r2SCAN + harmonic transition-state theory predicts that oxygen vacancy near the a-HfO2/a-In3GaZn2O8 interface (2.9 Å into the amorphous In3GaZn2O8 from interface 1, total charge +2, reaction: H in the O vacancy + H on a nearby anion → the vacancy + H2) (remark: one path at one site in one model; an end point may not be fully relaxed; more than one step, with one saddle converged; only H's modes are counted; no tunnelling; not checked against measurements) has a hydrogen-to-deuterium isotope effect on the forward reaction rate at 125 °C of 2.9, a hydrogen-to-deuterium isotope effect on the forward reaction rate at 400 °C of 1.9, a reverse-rate isotope ratio, H over D, at T = 125 °C of 3.1 and a reverse-rate isotope ratio, H over D, at T = 400 °C of 2.4. harmonic transition-state theory on RPBE//rev-vdW-DF2 predicts that Si3H8(ad) → SiH3SiH2SiH2(ad) + H(ad) on Ni/Si-terminated NiSi(111) precovered with 2.6 × 10¹⁴ Si atoms/cm² (1.16 nm² of surface per periodic cell) has a log10 of the backward rate constant in site⁻¹ s⁻¹ at 300 °C and unit coverages of -1.2 and a reactive sticking coefficient at 300 °C (log10) of -14.1. harmonic transition-state theory on optB88-vdW//rev-vdW-DF2 predicts that the dissociation of adsorbed BH2OH into adsorbed BHOH and H on Ru(0001) (remark: the same calculation in rev-vdW-DF2 missed its lab check on barriers; a bond is so stretched that an adsorbate may be little more than its pieces) has a log10 of the backward rate constant in site⁻¹ s⁻¹ at 300 °C and unit coverages of 9.6. r2SCAN+rVV10 predicts that the ligand transfer F* + TiCl4 → Cl* + TiFCl3, which hands Cl to the added Al atom (originally bonded to 5 F) on defective α-AlF3(01-12) surface with one AlF3 added as an ad-unit (simulation cell with a 1.92 nm² cross-section parallel to the surface) has a Bader charge of the reacting Al at the TS of 2.62 e, a Bader charge of the reacting F at the TS of -0.71 e, a Bader charge of the reacting Ti at the TS of 2.12 e and a Bader charge of the reacting Cl at the TS of -0.77 e. PBE0-D3(BJ) gives the gas-phase reaction Si(NMe2)3(OEt) → Si(NMe2)3(OH) + C2H4 (remark: not checked against measurements) a 298 K reaction enthalpy of 71.5 kJ/mol and an entropy change of the reaction at 298 K and 1 bar of 171 J/(mol K). scalar-relativistic r2SCAN gives an isolated system of one neutral argon atom and one neutral zirconium atom (lowest electronic state found, relative to the separated-atom limit) (remark: not checked against measurements; r2SCAN's free Zr atom has a configuration that isn't the lowest in CCSD(T)) an interaction potential at an internuclear distance of 1 Å of 132.6 eV, an interaction potential at an internuclear distance of 1.1 Å of 89.48 eV, an interaction potential at an internuclear distance of 1.2 Å of 60.94 eV, an interaction potential at an internuclear distance of 1.3 Å of 41.77 eV, an interaction potential at an internuclear distance of 1.4 Å of 28.96 eV and an interaction potential at an internuclear distance of 1.5 Å of 20.19 eV. r2SCAN+rVV10 predicts that BuSH adsorbed on 4H-SiC(0001), with one OH on each top Si atom (coverage 1.02 per nm², intact) (remark: an idealized termination) has a total Bader charge summed over the adsorbate atoms, net of nuclear charge of 0.02 e and a vacuum-level change caused by the adsorbate of 0.11 eV. rev-vdW-DF2 predicts that the reaction Ti(N(CH3)2)2(NH2)(Cp)* → Ti(N(CH3)2)(NH2)(Cp)* + N(CH3)2* on N/Ti-terminated TiN(100) (remark: the barrier may be too low, as DFT didn't follow the whole path) has a Ti-N bond length in the transition state (breaking bond) of 2.87 Å, an imaginary frequency of the transition state (magnitude, rigid slab) of 71 cm⁻¹, a net Bader charge of the adsorbate at the transition state of -0.63 e and a change in forward activation energy on including zero-point energy of 0.01 eV.